aqueous complex formation ([Cu(H2O)6]^2+ + C6H4N3^- = [Cu(C6H4N3)(H2O)4]^+ + 2 H2O) (ligand, in any protonation state: benzotriazole) was studied in ωB97M-V/SMD//B3LYP-D4 with no outer waters (remark: this method missed its lab check; the method's mean absolute error on like measurements is 8.1 log units), where its log K for binding at 25 °C equals 11.1 and its standard Gibbs energy of reaction (ΔrG°) at 25 °C equals -63.4 kJ/mol.
A selenium atom occupying an arsenic lattice site in zincblende AlAs (defects of charge +1 at 1×10²⁰ cm⁻³, 300 K, single-mode relaxation time approximation, no scattering by free electrons or holes) was studied in HSE06 (partly with r2SCAN force constants) + T-matrix and Boltzmann transport (remark: the same calculation in r2SCAN missed its lab check on dopants that give free carriers; the defect's scattering is probably a little low; the change in the bonds probably reaches beyond the atoms calculated), where its phonon frequency f_50 at 50% of the accumulated κph equals 2.4 THz and its phonon mean free path (MFP) at which cumulative κ reaches 50% of the total equals 320 nm.
L12 Al3Lu(111) with a flat, clean surface (120 Å² surface cell) was studied in PBEsol + Boltzmann transport (remark: the same calculation in r2SCAN missed its lab check on pure metals), where its fraction of drift momentum lost in surface scattering, 1 - p (0 if specular) equals 0.623, its surface-scattering contribution to the resistivity–thickness product per surface, thick-film limit equals 13.20 μΩ cm nm, its diffuse scattering fraction 1 - p before relaxation (0 for specular scattering) equals 0.639 and its slope of film resistivity versus inverse thickness per surface, thick-film limit, if surface scattering were fully diffuse equals 21.19 μΩ cm nm.
Sn-doped tetragonal ZrO2 (P42/nmc) with 3.12% of the cation sites substituted (0 GPa, Zr31SnO64 quasirandom supercell, single configuration) was studied in r²SCAN (remark: not checked against measurements), where its pseudocubic short-axis length equals 5.093 Å, its median of the three pseudocubic lattice parameters equals 5.093 Å and its longest pseudocubic lattice constant equals 5.234 Å.
Within r²SCAN, an O atom (bonded to 1 In, 1 Ga and 1 Zn; 3.53 Å from the defect) at an O vacancy holding one H (charge +1; as H on metal; the missing O was bonded to 1 In, 1 Ga and 1 Zn; nearest metals In at 2.0 Å, Zn at 2.0 Å, Ga at 3.4 Å, In at 3.6 Å and Zn at 4.1 Å) in low-density amorphous InGaZnO4 (4.75 g/cm³) (remark: not checked against measurements; a learned potential made the glass; without the cell's charged background, about 0.2 eV higher per unit of positive charge; with the core hole its sign may differ) is found to have an initial-state O 1s core-level binding energy shift relative to the O average in the defect-free film of -0.26 eV and a ΔEB(O 1s, initial state) with respect to the same site in the defect-free cell of 0.23 eV.
Within RPBE//rev-vdW-DF2, *RuF5 → *RuF4 + *F on RuAl(100) (Al-terminated) (remark: it probably has a faster way to split) is found to have a reaction barrier measured from the adsorbed reactant of 0.56 eV and a transition-state energy relative to the gas-phase reactant of -7.21 eV.
Within rev-vdW-DF2, the F_Mo substitutional defect in the outermost plane of the stepped Mo(321) facet (F displaced from the lattice site after relaxation) (remark: metastable, as the impurity lies lower away from the site) is found to have a vertical position of F above the clean surface's outermost atoms of 1.04 Å, a F displacement from the ideal lattice site of 1.94 Å, a shortest d(F–Mo) of 2.09 Å, a partial charge on F from Bader analysis of -0.72 e and a largest shift in a host atom's position of 0.12 Å.
the rhodium–cadmium neutral-atom pair in isolation (head-on approach along the lowest potential curve found, at the stated c.m. energy) was studied in scalar-relativistic r2SCAN (remark: not checked against measurements), where its minimum approach distance at an energy of 1 eV equals 2.061 Å, its minimum approach distance at an energy of 3 eV equals 1.931 Å, its minimum approach distance at an energy of 10 eV equals 1.715 Å, its minimum approach distance at an energy of 30 eV equals 1.476 Å, its minimum approach distance at an energy of 100 eV equals 1.195 Å and its minimum approach distance at an energy of 300 eV equals 0.940 Å.